Simulation summary

We ran r2SCAN on HSE06 geometries on S on O's site next to Ta on Hf's site in monoclinic HfO2 [P21/c] (charge -1, spin 1, on the O site with 3 Hf at a mean 2.08 Å, about C1 symmetry, nucleus: S with 1 Ta at 2.33 Å, 3 Hf at 2.37 to 3.07 Å and 1 O at 2.68 Å, part of the defect, 2.33 Å from the atom with the most spin) and found that its quadrupole coupling eQVzz/h of ³³S is -6.78 MHz and its net spin on the atom (in its Voronoi cell) is 0.059 electrons.
We ran DD-PBE0 on HSE06 geometries on a defect pair of substitutional S on the P site and a missing Ga atom in zinc-blende GaP [F-43m, no. 216] (charge -1, spin 1/2, about Cs symmetry, nucleus: S with 3 Ga at 2.34 to 2.35 Å, part of the defect, 3.77 Å from the atom with the most spin) and found that its quadrupole coupling eQVzz/h of ³³S is 18.3 MHz and its net spin on the atom (in its Voronoi cell) is 0.005 electrons.